Calculations on *CH$_3$NC(CH$_3$)NCH$_2$ + *O → *CH$_3$NC(CH$_3$)NCH + *OH on Rh(111) with harmonic transition-state theory on RPBE//rev-vdW-DF2 yield a log10 of the site-normalized forward rate constant in s⁻¹ at unit coverages, 200 °C of -0.3, a log10 of the site-normalized forward rate constant in s⁻¹ at unit coverages, 300 °C of 2.1, a log10 of the site-normalized forward rate constant in s⁻¹ at unit coverages, 400 °C of 3.7 and a log10 of the site-normalized backward rate constant in s⁻¹ at unit coverages, 300 °C of 4.3.
Calculations on bis(diethylamino)silane adsorbed on a full inhibitor layer of butanethiol (bound by BuSH → C4H9S* + ½ H2; 5.9 per nm²), less one molecule per cell, on bare Mo(110) (1.54 nm² cell) with rev-vdW-DF2//r²SCAN+rVV10 (remark: not checked against measurements) yield a molecular E$_{ads}$, negative for exothermic adsorption of -0.50 eV.
Calculations on gaseous CH3N(CH)CH3 with ωB97M-V//ωB97X-D3(BJ) (remark: not checked against measurements) yield an AIE of 7.53 eV.
With PBE0-D3(BJ)//ωB97X-D3(BJ), we obtain for the gas-phase abstraction Ru(C2H5)Cp(CO)2 + NH2 → Ru(CH3CH)Cp(CO)2 + NH3 (remark: the same calculation in ωB97M-V missed its lab check on activation energies) an enthalpy barrier at 298 K with respect to the free reactants on the doublet potential energy surface of -7.6 kJ mol⁻¹.
With r²SCAN on r²SCAN+rVV10 geometries, we obtain for a Cl atom (bonded to Ti, and to Al of the surface; Cl-Ti 2.66 Å, Cl-surface Al 2.21 Å; one of 2 alike) of intact adsorbed TiCl4 on bare α-Al2O3(0001) (coverage 0.73 per nm²) (remark: partly dissociated, with a bond stretched by over 18%) a ground-state q$_{Bader}$(Cl) of -0.72 e, a Bader charge on core-ionised Cl, counting the hole's positive charge of 0.00 e, a core-hole-induced increase in the adsorbate's Bader electron count (overestimates CT) of 0.22 and a range of initial-state Cl 2p3/2 core-level shifts among like atoms (max − min) of 0.08 eV.
Calculations on the reaction Hf(MeCp)2Me(OMe) → Hf(MeCp)2(OMe)* + Me* (opening one of the surface's Si-O bonds; Hf(MeCp)2Me(OMe) = methoxo(methyl)bis(methylcyclopentadienyl)hafnium) on a-SiO$_2$ (4.1 Si-CH$_3$/nm²) (1.45 nm² cell, gas at 10 Pa) with transition-state theory on r²SCAN+rVV10 (remark: this method missed its lab check on sticking probabilities; a lower path may exist; may include the release of crowding strain; one patch of a glass that a learned potential made; the slab may have a lower form) yield an activation energy of the reaction from the adsorbed state, from the local Arrhenius slope at 250 °C of 2.04 eV, a log10 of the attempt frequency for reaction from the adsorbed state in s⁻¹ at 250 °C of 10.5, a log10 of the surface reaction rate constant relative to the adsorbed state, k in s⁻¹, T = 250 °C of -9.1, a lg(k$_{rev}$/s⁻¹), T = 250 °C of -9.9 and a lg of the reactive collision probability at the surface at 250 °C of -21.6.
Calculations on Cl substituting for Si at the (103)[010] symmetric tilt grain boundary in C11b MoSi2 (one solute atom per 0.99 nm²) with RPBE (remark: not checked against measurements) yield a Rice-Wang strengthening energy per solute atom (positive = strengthening, negative = embrittling), solute in its most stable site on either fracture surface of -4.02 eV.
With r²SCAN+rVV10, we obtain for the band of the scissor of SiH2 bonded to two Si (one mode per cell) at the reacting site after the step Si2H6(g) → Si2H5* + H* (at the two atoms of one dimer (bare Si and bare Si)) on otherwise H-covered Si(001)-2×1 (2.4 nm² cell) (remark: not checked against measurements; this method's intensities are noisy on Si and Ge, and weak ones by twofold or more; the product may have lower forms) an infrared intensity per cell for polarization perpendicular to the surface of 13 km/mol.